DFT results

When rhombohedral WV4C4N in R-3m is calculated with SevenNet-0 (machine-learned potential) (remark: without LO-TO splitting), the highest zone-center phonon frequency is 657 cm⁻¹.